Computed values

Si₂H₆* → 2 SiH₃* on Br-precovered Mo(321) (6.3 Br/nm²), surface cell area 1.11 nm²; RPBE//rev-vdW-DF2 (remark: an adsorbed state may be short-lived; it may split as it lands; the barrier may be far too high, as the path may not begin at the reactant's lowest pose; the layer rearranges into a higher form than its reference, and a lower one may exist; only an estimate, as no saddle converged; the reactant is unbound in this method, so this means little); activation energy from the adsorbed reactant: 0.62 eV